Simulation summary

At the B3LYP level, Ir2WO6 [Pbcn, no. 60] shows a calculated bandgap energy of 1.9 eV. According to r2SCAN+rVV10, TiMoO4F2 [Pc, no. 7] has a mass per unit volume of 4.05 g/cc, an E_hull (compound itself excluded from the hull) of 12 meV/atom and an atomization energy per atom of 5.84 eV/atom.